- ZnCuS2 (R3m): DFT (r2SCAN) Cu–S nearest-neighbor distance 2.26 Å, Zn–S nearest-neighbor distance 2.30 Å
- Cu2FeInTe4 (I-4): r2SCAN+rVV10 Cu–Te nearest-neighbor distance 2.56 Å, Fe–Te nearest-neighbor distance 2.60 Å, In–Te nearest-neighbor distance 2.80 Å
- HfPdBaSe3 (Cmcm): DFT (r2SCAN) Pd–Se nearest-neighbor distance 2.51 Å, Hf–Se nearest-neighbor distance 2.75 Å, Ba–Se nearest-neighbor distance 3.23 Å
- Tl2LiAsI6 (R3): r2SCAN+rVV10 As–I nearest-neighbor distance 2.85 Å, Li–I nearest-neighbor distance 2.89 Å, Tl–I nearest-neighbor distance 3.46 Å
- Cs2HgTl2Te2 (C2/m): r2SCAN+rVV10 Tl–Te nearest-neighbor distance 3.15 Å, Hg–Tl nearest-neighbor distance 3.21 Å, Cs–Hg nearest-neighbor distance 3.73 Å
- CrInF4 (C2/m): r2SCAN+U+rVV10 Cr–F nearest-neighbor distance 1.89 Å, In–F nearest-neighbor distance 2.47 Å
- SrGeTe3 (P21/c): r2SCAN+rVV10 Ge–Te nearest-neighbor distance 2.54 Å, Sr–Te nearest-neighbor distance 3.32 Å
- Zn3Gd (Cmcm): DFT (r2SCAN) shortest Zn–Zn distance 2.50 Å, Gd–Zn nearest-neighbor distance 3.01 Å
- Ba8IrAgAu2 (P2/m): DFT (r2SCAN) Ba–Ir nearest-neighbor distance 3.06 Å, Ba–Au nearest-neighbor distance 3.25 Å, Ba–Ag nearest-neighbor distance 3.33 Å
- U2CoO6 (P321): r2SCAN+U Co–O nearest-neighbor distance 2.10 Å, U–O nearest-neighbor distance 2.13 Å
- needle-like SrHfSe3 (Pnma): r2SCAN+rVV10 Hf–Se nearest-neighbor distance 2.56 Å, Sr–Se nearest-neighbor distance 3.17 Å
- GaAgCaF6 (P-31c): DFT (r2SCAN) Ga–F nearest-neighbor distance 1.90 Å, Ca–F nearest-neighbor distance 2.27 Å, Ag–F nearest-neighbor distance 2.47 Å
- Cr3S4 (Fd-3m): DFT (r2SCAN) Cr–S nearest-neighbor distance 2.34 Å
- ZrCeCa2As4 (P2/m): DFT (r2SCAN) Zr–As nearest-neighbor distance 2.77 Å, Ce–As nearest-neighbor distance 2.88 Å, Ca–As nearest-neighbor distance 2.95 Å
- YSc3B4O12 (P-1): DFT (r2SCAN) B–O nearest-neighbor distance 1.37 Å, Sc–O nearest-neighbor distance 2.07 Å, Y–O nearest-neighbor distance 2.26 Å
- NpYCa2O6 (R3): DFT (r2SCAN) Np–O nearest-neighbor distance 2.14 Å, Y–O nearest-neighbor distance 2.23 Å, Ca–O nearest-neighbor distance 2.32 Å
- BiGaIn4 (P4/mmm): DFT (r2SCAN) shortest In–In distance 3.09 Å, In–Ga nearest-neighbor distance 3.18 Å, In–Bi nearest-neighbor distance 3.33 Å
- Sc2TiRh3 (P4/mmm): DFT (r2SCAN) Ti–Rh nearest-neighbor distance 2.67 Å, Sc–Rh nearest-neighbor distance 2.76 Å
- In2VF4 (Pbam): r2SCAN+U V–F nearest-neighbor distance 2.07 Å, In–F nearest-neighbor distance 2.42 Å
- Co4TaZr (F-43m): DFT (r2SCAN) shortest Co–Co distance 2.41 Å, Ta–Co nearest-neighbor distance 2.84 Å, Zr–Co nearest-neighbor distance 2.84 Å
- Pd5Ni (Cmmm): DFT (r2SCAN) Ni–Pd nearest-neighbor distance 2.69 Å, shortest Pd–Pd distance 2.69 Å
- K2UP2O8 (P-3): r2SCAN+U P–O nearest-neighbor distance 1.51 Å, U–O nearest-neighbor distance 2.27 Å, K–O nearest-neighbor distance 2.62 Å
- Np3PtK2O12 (R-3m): r2SCAN+U Pt–O nearest-neighbor distance 1.98 Å, Np–O nearest-neighbor distance 1.99 Å, K–O nearest-neighbor distance 3.14 Å
- ordered RuSb1.5P0.5 (Pm): DFT (r2SCAN) Ru–P nearest-neighbor distance 2.39 Å, Ru–Sb nearest-neighbor distance 2.60 Å
- GeSb3Te6 (P21/m): r2SCAN+rVV10 Ge–Te nearest-neighbor distance 2.72 Å, Sb–Te nearest-neighbor distance 2.85 Å
- CaRb2CsF5 (Immm): DFT (r2SCAN) Ca–F nearest-neighbor distance 2.20 Å, Rb–F nearest-neighbor distance 2.73 Å, Cs–F nearest-neighbor distance 3.26 Å
- Cu3NiLa2Sb4 (P-4m2): DFT (r2SCAN) Cu–Sb nearest-neighbor distance 2.52 Å, Ni–Sb nearest-neighbor distance 2.62 Å, La–Ni nearest-neighbor distance 3.31 Å
- Sr2SnSbAs (P21/m): r2SCAN+rVV10 Sn–As nearest-neighbor distance 2.71 Å, Sn–Sb nearest-neighbor distance 2.89 Å, Sr–As nearest-neighbor distance 3.01 Å
- MnZn6 (R-3m): DFT (r2SCAN) shortest Zn–Zn distance 2.49 Å, Mn–Zn nearest-neighbor distance 2.65 Å
- UHgBr3 (R-3): r2SCAN+rVV10 U–Br nearest-neighbor distance 2.93 Å, Hg–U nearest-neighbor distance 3.24 Å
- AlGa2BiO6 (C2/c): DFT (r2SCAN) Al–O nearest-neighbor distance 1.74 Å, Ga–O nearest-neighbor distance 1.81 Å, Bi–O nearest-neighbor distance 2.29 Å
- ordered Sr0.875Ca0.125 (Fm-3m): DFT (r2SCAN) Sr–Ca nearest-neighbor distance 4.28 Å, shortest Sr–Sr distance 4.28 Å